Computed values

Formula & Case & Theory & Remark & Result \\
\hline
wurtzite GaN with 12.5% Zn and 12.5% Ge on the cation sublattice & stress-free, one quasi-random Ga36Zn6Ge6N48 cell & HSE06 & not checked against measurements & static dielectric constant perpendicular to c at fixed strain 9.70; static dielectric constant along c at fixed strain 10.78 \\
wurtzite ZnO doped with In (8.33% of cation sites), charge-compensated by cation vacancies (4.17% of cation sites) & stress-free, one quasi-random Zn42In4O48 cell & r2SCAN+rVV10 & not checked against measurements & static dielectric constant perpendicular to c at fixed strain 8.91; static dielectric constant along c at fixed strain 11.92 \\
wurtzite ZnS alloyed with Cd at 33.3% of the cation sites & stress-free, one quasi-random Zn32Cd16S48 cell & PBEsol & not checked against measurements & static dielectric constant perpendicular to c at fixed strain 9.06; static dielectric constant along c at fixed strain 9.62; ε$_∞$ perpendicular to c 6.09; ion-clamped dielectric constant parallel to c 6.22 \\